Simulation summary

SbAsS3 (space group P21/c); r²SCAN; mass that the first step takes up as O2 16.4 %
orthorhombic In₂PbS₄ (space group #63); r²SCAN; mass that the first step takes up as O2 11.3 %
tetragonal InNaSe₂ (space group #141); r2SCAN+rVV10; mass that the first step takes up as O2 16.2 %